Relaxed structures from a DFT study of these cases, among others:
- a bilayer of GaSe-type Ga2SSe (S-Ga-Ga-Se from the bottom) on ZrS2 in AbC AbbA stacking; sites lettered from the bottom, anions in capitals, strained to a common lattice
- a bilayer of GaSe-type Ga2SSe (S-Ga-Ga-Se from the bottom) on ZrS2 in AbC BccB stacking; sites lettered from the bottom, anions in capitals, strained to a common lattice
- a bilayer of GaSe-type Ga2SSe (S-Ga-Ga-Se from the bottom) on ZrS2 midway between AbC AbbA and AbC BccB stacking; sites lettered from the bottom, anions in capitals, strained to a common lattice
- a bilayer of GaSe-type Ga2SSe (S-Ga-Ga-Se from the bottom) on ZrS2 in AbC CaaC stacking; sites lettered from the bottom, anions in capitals, strained to a common lattice
- a bilayer of GaSe-type Ga2SSe (S-Ga-Ga-Se from the bottom) on ZrS2 sliding from AbC AbbA to AbC BccB stacking; sites lettered from the bottom, anions in capitals, strained to a common lattice
- a bilayer of GaSe-type Ga2SSe (S-Ga-Ga-Se from the bottom) on ZrS2 with its upper layer shifted 1/6 of the cell's long diagonal from AbC CaaC stacking; sites lettered from the bottom, anions in capitals, strained to a common lattice
- a bilayer of GaSe-type Ga2SSe (S-Ga-Ga-Se from the bottom) on ZrS2 with its upper layer shifted 5/12 of the cell's long diagonal from AbC CaaC stacking; sites lettered from the bottom, anions in capitals, strained to a common lattice
- a bilayer of GaSe-type Ga2SSe (S-Ga-Ga-Se from the bottom) on ZrS2 with its upper layer shifted 7/12 of the cell's long diagonal from AbC CaaC stacking; sites lettered from the bottom, anions in capitals, strained to a common lattice

They can include metastable forms, forms that only their symmetry keeps from distorting, and reference structures, such as a clean host or a free molecule. Many lattices were held, and may come from another functional.

A free-standing sheet (2 Ga, 3 S, 1 Se and 1 Zr atoms), relaxed in r2SCAN+rVV10:
7
Lattice="3.1784 -1.835 0 3.1784 1.835 0 0 0 25" pbc="T T F"
S 0 0 6.869
Zr 2.119 0 8.315
S 4.238 0 9.76
S 4.238 0 13.446
Ga 0 0 14.479
Ga 0 0 16.914
Se 4.238 0 18.112

A free-standing sheet (2 Ga, 3 S, 1 Se and 1 Zr atoms), relaxed in r2SCAN+rVV10 with the layers' lateral shift held:
7
Lattice="3.1784 -1.835 0 3.1784 1.835 0 0 0 25" pbc="T T F"
S 0.001 0 7.01
Zr 2.122 0 8.456
S 4.234 0 9.901
S 5.313 0 13.321
Ga 1.07 0 14.353
Ga 1.046 0 16.788
Se 5.285 0 17.987

A free-standing sheet (2 Ga, 3 S, 1 Se and 1 Zr atoms), relaxed in r2SCAN+rVV10:
7
Lattice="3.1784 -1.835 0 3.1784 1.835 0 0 0 25" pbc="T T F"
S 0 0 7.184
Zr 2.119 0 8.629
S 4.238 0 10.076
S 0 0 13.123
Ga 2.119 0 14.155
Ga 2.119 0 16.589
Se 0 0 17.788

A free-standing sheet (2 Ga, 3 S, 1 Se and 1 Zr atoms), relaxed in r2SCAN+rVV10 with the layers' lateral shift held:
7
Lattice="3.1784 -1.835 0 3.1784 1.835 0 0 0 25" pbc="T T F"
S 6.356 0 7.15
Zr 2.118 0 8.595
S 4.239 0 10.042
S 0.522 0 13.167
Ga 2.644 0 14.198
Ga 2.655 0 16.633
Se 0.536 0 17.832

A free-standing sheet (2 Ga, 3 S, 1 Se and 1 Zr atoms), relaxed in r2SCAN+rVV10 with the layers' lateral shift held:
7
Lattice="3.1784 -1.835 0 3.1784 1.835 0 0 0 25" pbc="T T F"
S 6.356 0 7.11
Zr 2.12 0 8.555
S 4.238 0 10.001
S 1.058 0 13.203
Ga 3.179 0 14.235
Ga 3.179 0 16.669
Se 1.06 0 17.868

A free-standing sheet (2 Ga, 3 S, 1 Se and 1 Zr atoms), relaxed in r2SCAN+rVV10 with the layers' lateral shift held:
7
Lattice="3.1784 -1.835 0 3.1784 1.835 0 0 0 25" pbc="T T F"
S 0 0 7.111
Zr 2.121 0 8.556
S 4.236 0 10.002
S 1.594 0 13.196
Ga 3.713 0 14.228
Ga 3.703 0 16.663
Se 1.584 0 17.861

A free-standing sheet (2 Ga, 3 S, 1 Se and 1 Zr atoms), relaxed in r2SCAN+rVV10:
7
Lattice="3.1784 -1.835 0 3.1784 1.835 0 0 0 25" pbc="T T F"
S 0 0 7.122
Zr 2.119 0 8.567
S 4.238 0 10.013
S 2.119 0 13.17
Ga 4.238 0 14.202
Ga 4.238 0 16.636
Se 2.119 0 17.835

A free-standing sheet (2 Ga, 3 S, 1 Se and 1 Zr atoms), relaxed in r2SCAN+rVV10 with the layers' lateral shift held:
7
Lattice="3.1784 -1.835 0 3.1784 1.835 0 0 0 25" pbc="T T F"
S 0 0 6.998
Zr 2.115 0 8.444
S 4.241 0 9.889
S 3.165 0 13.33
Ga 5.287 0 14.362
Ga 5.309 0 16.797
Se 3.19 0 17.996

A free-standing sheet (2 Ga, 3 S, 1 Se and 1 Zr atoms), relaxed in rev-vdW-DF2:
7
Lattice="3.1836 -1.8381 0 3.1836 1.8381 0 0 0 25" pbc="T T F"
S 0 0 6.886
Zr 2.122 0 8.334
S 4.245 0 9.783
S 4.245 0 13.371
Ga 0 0 14.43
Ga 0 0 16.881
Se 4.245 0 18.111

A free-standing sheet (2 Ga, 3 S, 1 Se and 1 Zr atoms), relaxed in rev-vdW-DF2 with the layers' lateral shift held:
7
Lattice="3.1836 -1.8381 0 3.1836 1.8381 0 0 0 25" pbc="T T F"
S 0 0 7.014
Zr 2.126 0 8.463
S 4.241 0 9.912
S 5.32 0 13.254
Ga 1.07 0 14.313
Ga 1.05 0 16.765
Se 5.294 0 17.994

A free-standing sheet (2 Ga, 3 S, 1 Se and 1 Zr atoms), relaxed in rev-vdW-DF2:
7
Lattice="3.1836 -1.8381 0 3.1836 1.8381 0 0 0 25" pbc="T T F"
S 0 0 7.189
Zr 2.122 0 8.637
S 4.245 0 10.089
S 0 0 13.056
Ga 2.122 0 14.114
Ga 2.122 0 16.566
Se 0 0 17.796

A free-standing sheet (2 Ga, 3 S, 1 Se and 1 Zr atoms), relaxed in rev-vdW-DF2 with the layers' lateral shift held:
7
Lattice="3.1836 -1.8381 0 3.1836 1.8381 0 0 0 25" pbc="T T F"
S 6.366 0 7.155
Zr 2.122 0 8.604
S 4.246 0 10.055
S 0.522 0 13.099
Ga 2.648 0 14.158
Ga 2.66 0 16.609
Se 0.538 0 17.839

A free-standing sheet (2 Ga, 3 S, 1 Se and 1 Zr atoms), relaxed in rev-vdW-DF2 with the layers' lateral shift held:
7
Lattice="3.1836 -1.8381 0 3.1836 1.8381 0 0 0 25" pbc="T T F"
S 6.366 0 7.108
Zr 2.123 0 8.556
S 4.245 0 10.007
S 1.059 0 13.14
Ga 3.184 0 14.199
Ga 3.185 0 16.651
Se 1.063 0 17.88

A free-standing sheet (2 Ga, 3 S, 1 Se and 1 Zr atoms), relaxed in rev-vdW-DF2 with the layers' lateral shift held:
7
Lattice="3.1836 -1.8381 0 3.1836 1.8381 0 0 0 25" pbc="T T F"
S 6.367 0 7.105
Zr 2.125 0 8.554
S 4.243 0 10.003
S 1.595 0 13.136
Ga 3.718 0 14.195
Ga 3.711 0 16.647
Se 1.588 0 17.877

A free-standing sheet (2 Ga, 3 S, 1 Se and 1 Zr atoms), relaxed in rev-vdW-DF2:
7
Lattice="3.1836 -1.8381 0 3.1836 1.8381 0 0 0 25" pbc="T T F"
S 0 0 7.113
Zr 2.122 0 8.561
S 4.245 0 10.011
S 2.122 0 13.112
Ga 4.245 0 14.172
Ga 4.245 0 16.623
Se 2.122 0 17.853

A free-standing sheet (2 Ga, 3 S, 1 Se and 1 Zr atoms), relaxed in rev-vdW-DF2 with the layers' lateral shift held:
7
Lattice="3.1836 -1.8381 0 3.1836 1.8381 0 0 0 25" pbc="T T F"
S 0.001 0 7.002
Zr 2.118 0 8.451
S 4.249 0 9.9
S 3.171 0 13.263
Ga 5.297 0 14.323
Ga 5.317 0 16.774
Se 3.194 0 18.003

A free-standing sheet (2 Ga, 3 S, 1 Se and 1 Zr atoms), relaxed in optB86b-vdW:
7
Lattice="3.1777 -1.8347 0 3.1777 1.8347 0 0 0 25" pbc="T T F"
S 0 0 6.884
Zr 2.118 0 8.336
S 4.237 0 9.787
S 4.237 0 13.373
Ga 0 0 14.435
Ga 0 0 16.882
Se 4.237 0 18.113

A free-standing sheet (2 Ga, 3 S, 1 Se and 1 Zr atoms), relaxed in optB86b-vdW with the layers' lateral shift held:
7
Lattice="3.1777 -1.8347 0 3.1777 1.8347 0 0 0 25" pbc="T T F"
S 0 0 7.012
Zr 2.122 0 8.464
S 4.233 0 9.916
S 5.311 0 13.257
Ga 1.069 0 14.318
Ga 1.047 0 16.765
Se 5.284 0 17.997

A free-standing sheet (2 Ga, 3 S, 1 Se and 1 Zr atoms), relaxed in optB86b-vdW:
7
Lattice="3.1777 -1.8347 0 3.1777 1.8347 0 0 0 25" pbc="T T F"
S 0 0 7.184
Zr 2.118 0 8.635
S 4.237 0 10.09
S 0 0 13.061
Ga 2.118 0 14.121
Ga 2.118 0 16.568
Se 0 0 17.8

A free-standing sheet (2 Ga, 3 S, 1 Se and 1 Zr atoms), relaxed in optB86b-vdW with the layers' lateral shift held:
7
Lattice="3.1777 -1.8347 0 3.1777 1.8347 0 0 0 25" pbc="T T F"
S 6.354 0 7.149
Zr 2.118 0 8.601
S 4.239 0 10.055
S 0.521 0 13.105
Ga 2.643 0 14.165
Ga 2.655 0 16.613
Se 0.537 0 17.844

A free-standing sheet (2 Ga, 3 S, 1 Se and 1 Zr atoms), relaxed in optB86b-vdW with the layers' lateral shift held:
7
Lattice="3.1777 -1.8347 0 3.1777 1.8347 0 0 0 25" pbc="T T F"
S 6.354 0 7.105
Zr 2.12 0 8.556
S 4.237 0 10.009
S 1.057 0 13.144
Ga 3.178 0 14.205
Ga 3.179 0 16.652
Se 1.061 0 17.884

A free-standing sheet (2 Ga, 3 S, 1 Se and 1 Zr atoms), relaxed in optB86b-vdW with the layers' lateral shift held:
7
Lattice="3.1777 -1.8347 0 3.1777 1.8347 0 0 0 25" pbc="T T F"
S -0.001 0 7.103
Zr 2.121 0 8.554
S 4.235 0 10.007
S 1.593 0 13.14
Ga 3.711 0 14.201
Ga 3.703 0 16.648
Se 1.585 0 17.879

A free-standing sheet (2 Ga, 3 S, 1 Se and 1 Zr atoms), relaxed in optB86b-vdW:
7
Lattice="3.1777 -1.8347 0 3.1777 1.8347 0 0 0 25" pbc="T T F"
S 0 0 7.109
Zr 2.118 0 8.56
S 4.237 0 10.013
S 2.118 0 13.117
Ga 4.237 0 14.178
Ga 4.237 0 16.625
Se 2.118 0 17.857

A free-standing sheet (2 Ga, 3 S, 1 Se and 1 Zr atoms), relaxed in optB86b-vdW with the layers' lateral shift held:
7
Lattice="3.1777 -1.8347 0 3.1777 1.8347 0 0 0 25" pbc="T T F"
S 0 0 7.001
Zr 2.114 0 8.453
S 4.241 0 9.905
S 3.164 0 13.265
Ga 5.286 0 14.326
Ga 5.308 0 16.773
Se 3.189 0 18.005

A free-standing sheet (2 Ga, 3 S, 1 Se and 1 Zr atoms), relaxed in LDA:
7
Lattice="3.1297 -1.8069 0 3.1297 1.8069 0 0 0 25" pbc="T T F"
S 0 0 6.983
Zr 2.086 0 8.425
S 4.173 0 9.868
S 4.173 0 13.365
Ga 0 0 14.41
Ga 0 0 16.816
Se 4.173 0 18.026

A free-standing sheet (2 Ga, 3 S, 1 Se and 1 Zr atoms), relaxed in LDA with the layers' lateral shift held:
7
Lattice="3.1297 -1.8069 0 3.1297 1.8069 0 0 0 25" pbc="T T F"
S 0 0 7.122
Zr 2.089 0 8.563
S 4.171 0 10.007
S 5.228 0 13.241
Ga 1.051 0 14.286
Ga 1.034 0 16.692
Se 5.207 0 17.903

A free-standing sheet (2 Ga, 3 S, 1 Se and 1 Zr atoms), relaxed in LDA:
7
Lattice="3.1297 -1.8069 0 3.1297 1.8069 0 0 0 25" pbc="T T F"
S 0 0 7.326
Zr 2.086 0 8.767
S 4.173 0 10.215
S 0 0 13.023
Ga 2.086 0 14.067
Ga 2.086 0 16.474
Se 0 0 17.684

A free-standing sheet (2 Ga, 3 S, 1 Se and 1 Zr atoms), relaxed in LDA with the layers' lateral shift held:
7
Lattice="3.1297 -1.8069 0 3.1297 1.8069 0 0 0 25" pbc="T T F"
S 6.258 0 7.282
Zr 2.087 0 8.723
S 4.174 0 10.17
S 0.512 0 13.073
Ga 2.602 0 14.117
Ga 2.616 0 16.524
Se 0.53 0 17.734

A free-standing sheet (2 Ga, 3 S, 1 Se and 1 Zr atoms), relaxed in LDA with the layers' lateral shift held:
7
Lattice="3.1297 -1.8069 0 3.1297 1.8069 0 0 0 25" pbc="T T F"
S 6.258 0 7.226
Zr 2.088 0 8.667
S 4.173 0 10.113
S 1.041 0 13.121
Ga 3.129 0 14.165
Ga 3.131 0 16.572
Se 1.045 0 17.782

A free-standing sheet (2 Ga, 3 S, 1 Se and 1 Zr atoms), relaxed in LDA with the layers' lateral shift held:
7
Lattice="3.1297 -1.8069 0 3.1297 1.8069 0 0 0 25" pbc="T T F"
S 6.258 0 7.22
Zr 2.09 0 8.661
S 4.171 0 10.106
S 1.568 0 13.12
Ga 3.655 0 14.165
Ga 3.648 0 16.571
Se 1.562 0 17.781

A free-standing sheet (2 Ga, 3 S, 1 Se and 1 Zr atoms), relaxed in LDA:
7
Lattice="3.1297 -1.8069 0 3.1297 1.8069 0 0 0 25" pbc="T T F"
S 0 0 7.227
Zr 2.086 0 8.668
S 4.173 0 10.113
S 2.086 0 13.097
Ga 4.173 0 14.142
Ga 4.173 0 16.549
Se 2.086 0 17.759

A free-standing sheet (2 Ga, 3 S, 1 Se and 1 Zr atoms), relaxed in LDA with the layers' lateral shift held:
7
Lattice="3.1297 -1.8069 0 3.1297 1.8069 0 0 0 25" pbc="T T F"
S 0.001 0 7.105
Zr 2.083 0 8.546
S 4.175 0 9.99
S 3.12 0 13.255
Ga 5.209 0 14.299
Ga 5.224 0 16.705
Se 3.138 0 17.915

A free-standing sheet (2 Ga, 3 S, 1 Se and 1 Zr atoms), relaxed in r2SCAN+rVV10 with the layers' lateral shift held:
7
Lattice="3.1784 -1.835 0 3.1784 1.835 0 0 0 25" pbc="T T F"
S 3.178 1.834 7.065
Zr 2.12 -0.002 8.51
S 4.238 0.003 9.956
S 1.059 0.446 13.256
Ga 3.18 0.451 14.288
Ga 3.178 0.469 16.722
Se 1.059 0.469 17.921
